Simulation summary

At the rigid-ion Morse (force field) level, barium zirconium oxide (I4/mcm, no. 140) (-1% axial strain in the [001] direction) (remark: doubtful: the result may have an error that comes from the set-up or the analysis) shows a softest optical mode frequency at q = 0 (negative if unstable) of 136.1 cm-1.

According to GGA-PBE, octalithium plumbate (R-3, no. 148) (under +6.75% shear between [1-100] and [0001]) has a strain energy per atom of 7.444 meV/atom and a tangential stress of 3.676 GPa.